Computed values

| Formula | Space group | Theory | Average volume per atom [Å³/atom] |
|---|---|---|---|
| tetragonal Ti₄Co₂Al₅Ga | I4/mmm | DFT (PBEsol) | 14.1 |